First-principles data

formula & space group & system & theory & remark & E$_{surf}$ [J/m^2] & measured \\
\hline
HfN & P6$_{3}$/mmc & (10$\bar{1}$0) face, 10.8 Å slab & SevenNet-0 (machine-learned potential) & - & 1.94 & - \\
Hf$_{4}$SbAs$_{2}$P & P$\bar{6}$m2 & (11$\bar{2}$0) face, 9.4 Å slab & PBEsol & - & 1.64 & - \\
Ba3RuN3 & P63/m & (0001) surface, 10.9 Å film & HISS & doubtful: it includes the strain energy of another functional's geometry & 0.46 & - \\
In & P6$_{3}$/m & (11$\bar{2}$0) face, 8.8 Å slab & PBEsol & - & 0.37 & In (I4/mmm): mean surface energy = 0.6 J/m² \\
Ti$_{5}$Ni$_{3}$ & P4/mmm & (110) face, 8.4 Å slab & HSE06 & doubtful: it includes the strain energy of another functional's geometry & 1.90 & - \\
MnFeAl2 & Fm-3m & (110) surface, 6.1 Å film & WC & doubtful: it includes the strain energy of another functional's geometry & 2.08 & - \\
MnFe$_{3}$ & P6$_{3}$/mmc & (0001) face, 5.8 Å slab & PBEsol & doubtful & 3.20 & - \\
Cu$_{2}$CdSiS$_{2}$Se$_{2}$ & Fmm2 & (110) face, 13.9 Å slab & r2SCAN+SOC & doubtful: it includes the strain energy of another functional's geometry & 0.64 & - \\
hexagonal UPt$_{3}$ & - & (0001) face, 7.4 Å slab & PBEsol+SOC & - & 1.52 & - \\
TeO$_{2}$ & Ima2 & (100) face, 10.4 Å slab & PBEsol & doubtful: the cells may differ in a second way, such as a distortion that only some of them made, so their differences needn't come from the stated change & 0.43 & - \\
Mg$_{5}$Pt$_{3}$ & I4/mcm & (101) face, 7.0 Å slab & r2SCAN & - & 1.14 & - \\
YNiAu & P2$_{1}$/c & (001) face, 6.8 Å slab & LDA & doubtful: it includes the strain energy of another functional's geometry & 1.94 & - \\
Au2Al & Cmc21 & (010) surface, 8.8 Å film & PBEsol & - & 1.26 & - \\
MgSnN2 & I-42d & (110) surface, 5.1 Å film & r2SCAN & - & 1.84 & - \\
Zr3Cu4Al2 & C2/m & (100) surface, 8.7 Å film & LDA & doubtful: it includes the strain energy of another functional's geometry & 2.04 & - \\
YAu$_{2}$Ga$_{2}$ & P4/nmm & (100) face, 8.5 Å slab & MS1 & doubtful: it includes the strain energy of another functional's geometry & 1.18 & - \\
bct Sn & I4/mmm & (101) face, 15.4 Å slab & LDA & doubtful: it includes the strain energy of another functional's geometry & 0.50 & Sn (I41/amd): mean surface energy = 0.68 J/m² (solid at melting point) \\
BaRh$_{2}$Zn & R3m & (11$\bar{2}$0) face, 8.7 Å slab & PET-OMat-S (machine-learned potential) & - & 1.00 & - \\
HfNbSn & I4/mmm & (001) face, 15.2 Å slab & HSE06 & doubtful: it includes the strain energy of another functional's geometry & 1.25 & - \\
CrNbCN & R3m & (11$\bar{2}$0) face, 7.6 Å slab & HSE12s & doubtful: it includes the strain energy of another functional's geometry & 4.00 & - \\
Zn$_{2}$SiO$_{4}$ & I$\bar{4}$2m & (100) face, 4.7 Å slab & r2SCAN & - & 1.02 & - \\
LiMgH3 & R-3 & (11-20) surface, 7.4 Å film & HSE06 & - & 0.58 & - \\
Cu$_{2}$SiSSe$_{2}$ & Cmc2$_{1}$ & (100) face, 17.0 Å slab & LDA & doubtful: it includes the strain energy of another functional's geometry & 0.33 & - \\
SrVO$_{3}$ & P2$_{1}$/m & (010) face, 7.9 Å slab & PET-OMat-S+D3(BJ) (machine-learned potential) & - & 0.85 & - \\